Computed values

Task: estimate the r2SCAN result for a Zn atom (bonded to 5 O; 3.02 Å from the defect) at an O vacancy (charge 0; the missing O was bonded to 3 In and 1 Zn; nearest metals Zn at 1.6 Å, In at 2.0 Å, In at 2.3 Å, In at 2.5 Å and Zn at 3.0 Å) in amorphous InGaZnO4 (remark: such values missed their lab check; a learned potential made the glass).
Answer: C_Q(⁶⁷Zn) 19.3 MHz and quadrupolar asymmetry parameter ηQ 0.53